| Formula | Space group | Case | Functional | Remark | Result |
|---|---|---|---|---|---|
| Rb1 S2 Sb1(010) slab | P-1, No. 2 | film thickness 9.2 Å | r2SCAN | - | surface energy γ 0.27 J m-2 |
| Ca1 Se6 Sn4 | - | (100) thin film, ≈9-Å-thick layer with the outermost Se substituted by S, indices in the ordered crystal's lattice basis | rev-vdW-DF2 | - | calculated bandgap 0.00 eV |
| Ca3 Hf1 Pd4 | P4/mmm, No. 123 | neutral palladium-site vacancy (V_Pd) (8-fold site), supercell of 32 atoms | r2SCAN | doubtful | electronic density of states near the Fermi level (within about 0.4 eV) 0.492 states/eV per atom |
| IrAsTe | Pca21 | - | MACE-MPA-0+D3(BJ) (machine-learned potential) | without LO-TO splitting | top zone-centre optical mode 240 1/cm |
| O1 Ti2 Zn1(110) slab | Cmcm, No. 63 | film thickness 8.7 Å | SevenNet-l3i5 (machine-learned potential) | - | surface energy γ 1.05 J m-2 |
| Sb2 Sn1 Te4 | R-3m, No. 166 | platinum replacing antimony (Pt_Sb), 12.5% Pt substitution | rVV10 | - | calculated energy separation between the highest filled and lowest empty states 0.000 eV |
| Al8 As3 P1 Sb4 | Pm, No. 6 | tin replacing aluminum (Sn_Al) (site 7 of 8), 1-in-16 replacement | PBEsol | - | calculated energy separation between the highest filled and lowest empty states 0.000 eV |
| SrCaSn2Te4 | P2/m | neutral Te vacancy (next to 2 Ca, 3 Sn and 1 Sr), 32-atom cell | HSE06 | - | calculated largest energy gap near the Fermi level 1.138 eV; calculated energy separation between the highest filled and lowest empty states 1.138 eV |
| In1 Ir8(110) slab | I4/mmm, No. 139 | film thickness 11.6 Å | TASK | - | electronic density of states near the Fermi level (within about 0.2 eV) 1.088 states/eV per atom |
| Co2 Sn1 Zr2(110) slab | Cmmm, No. 65 | film thickness 14.9 Å | r2SCAN | - | surface energy γ 1.88 J m-2 |
| Hf8Ti8Al31Ga | R3m | - | HSE06 | - | electronic density of states near the Fermi level (within about 0.4 eV) 0.250 states/eV per atom |
| ilmenite-type MgGeO3 | R-3, No. 148 | zinc replacing germanium (Zn_Ge), 1-in-8 replacement | r2SCAN | - | cell spin magnetic moment 2 μ_B; largest atomic spin magnetic moment 0.227 μ_B |